## HfSnSi₂O₈ (P2/m)
BLYP results
calculated minimum direct energy gap: 1.882 eV

## Zn₃Cd₃S₂Se₄ (P3m1), -0.8% [11̄00] uniaxial strain
M06-SX results
calculated E_gap: 1.9 eV

## Ni₄PdMo (F4̄3m)
PBEsol results
remark: without LO-TO splitting
highest-frequency Γ mode without LO–TO splitting: 448 cm-1

## F (R3̄m), external pressure of 4 GPa
HSE06+D3 results
remark: doubtful: two programs disagree under rVV10
calculated E_gap: 5.5 eV

## In₂Si₂S₃O₃ (P1), +1% [001] uniaxial strain
PBEsol results
remark: without LO-TO splitting
highest-frequency Γ mode without LO–TO splitting: 851 cm-1

## Y₅Te (P4/mmm)
r2SCAN results
density of states N(E) averaged over approximately EF ± 0.2 eV: 1.460 states/eV per atom
orientationally averaged unscreened plasma frequency: 2.467 eV
ħω_p,ab: 2.304 eV
Drude plasma frequency for light polarized along c: 2.766 eV
mean ρ0 × λ over crystal directions: 19.29 10⁻¹⁶ Ω m²
basal-plane ρλ: 21.05 10⁻¹⁶ Ω m²

## Mn₃Mg₃Se₄Te₂ (P3m1), (0001)-plane biaxial strain: +3%
r2SCAN results
remark: not the ground state; without LO-TO splitting
highest-frequency Γ mode without LO–TO splitting: 299 cm-1

## AlBNP (Pmc2₁)
PET-OMAD-S (machine-learned potential) results
remark: without LO-TO splitting
highest-frequency Γ mode without LO–TO splitting: 857 cm-1

## AlZrSe (P4/nmm)
r2SCAN results
formation energy per atom: -1.0 eV per atom

## ZnLiRbS₂ (C2/c), +4.5% equibiaxial strain in (100), other strain components zero
r2SCAN results
remark: without LO-TO splitting
highest-frequency Γ mode without LO–TO splitting: 315 cm-1

## GaNiTa (F4̄3m), (001)-plane biaxial strain: +2%
PET-OMat-S (machine-learned potential) results
lowest zone-center optical phonon frequency (negative if imaginary): 180.9 cm-1

## AgEuSF (P4/nmm)
HSE06 results
largest local magnetic moment (spin contribution): 6.866 μB

## CoP2O6 (P-31m), on the lattice of CoAs2O6
r²SCAN+rVV10 results
net magnetic moment μ: 0.3 μB per atom

## tetragonal HfO₂, (110)-plane biaxial strain: +3%
GLLB-SC results
calculated E_gap: 7.8 eV
experimental value: HfO2 (phase not stated): band gap = 6.0 eV (gate dielectric)

## MoRbSeO₆ (P312)
HSE06 results
remark: doubtful: a missing or small moment may come from starting with too little spin, or none
calculated E_gap: 0.0 eV

## Fe₂Pt₅Ni (I4/mmm), -3.6% equibiaxial strain in (001), other strain components zero
PBEsol results
calculated E_gap: 0.0 eV